Within PBE+D3(BJ), Zr3Se5Te (No. 156) (remark: doubtful) is found to have a near-Fermi-level density of states (DOS, window half-width ≈ 0.2 eV) of 0.164 states/eV per atom.
Within PW91, Hf2TiCN2 (No. 107) (-1% (001) biaxial strain) is found to have a near-Fermi-level density of states (DOS, window half-width ≈ 0.2 eV) of 0.301 states/eV per atom.
Within rVV10, HgSbO2 (R-3m) is found to have a near-Fermi-level density of states (DOS, window half-width ≈ 0.2 eV) of 0.552 states/eV per atom and a ⟨v_F⟩ of 2.516 10⁵ m/s.
YTi3N4 (No. 221) was studied in LDA, where its near-Fermi-level density of states (DOS, window half-width ≈ 0.2 eV) equals 0.429 states/eV per atom.
Sr2CuO4 (No. 139) (+3% strain applied along the [001] axis) was studied in vdW-DF (remark: doubtful), where its near-Fermi-level density of states (DOS, window half-width ≈ 0.2 eV) equals 0.627 states/eV per atom.
Zr3CN2 (No. 164) (+0.75% strain applied along the [1-100] axis) was studied in PBE, where its near-Fermi-level density of states (DOS, window half-width ≈ 0.2 eV) equals 0.298 states/eV per atom.
Li2AuGa (No. 216) (at 5 GPa) was studied in WC, where its near-Fermi-level density of states (DOS, window half-width ≈ 0.2 eV) equals 0.282 states/eV per atom and its ⟨v_F⟩ equals 10.69 10⁵ m/s.
Within PBE, CSn3 (No. 115) is found to have a near-Fermi-level density of states (DOS, window half-width ≈ 0.2 eV) of 0.397 states/eV per atom and a ⟨v_F⟩ of 7.625 10⁵ m/s.
NbMo (Cmmm) was studied in PBEsol, where its near-Fermi-level density of states (DOS, window half-width ≈ 0.2 eV) equals 0.615 states/eV per atom and its ⟨v_F⟩ equals 7.810 10⁵ m/s.
FeNi2 (No. 139) was studied in PBEsol, where its near-Fermi-level density of states (DOS, window half-width ≈ 0.2 eV) equals 0.837 states/eV per atom, its ⟨v_F⟩ equals 3.578 10⁵ m/s, its degree of spin polarisation around E_F equals -49.91 %, its G_H equals 101.0 GPa, its E_Hill equals 261.7 GPa and its elastic stiffness constant C11 equals 378.0 GPa.
Within GFN1-xTB (tight binding), NbMoS2Se2 (P3m1) is found to have a near-Fermi-level density of states (DOS, window half-width ≈ 0.2 eV) of 0.783 states/eV per atom.
RuCo3Cu2 (No. 47) was studied in PBEsol, where its near-Fermi-level density of states (DOS, window half-width ≈ 0.2 eV) equals 1.046 states/eV per atom, its degree of spin polarisation around E_F equals -47.24 % and its largest on-site spin moment equals 1.748 μB.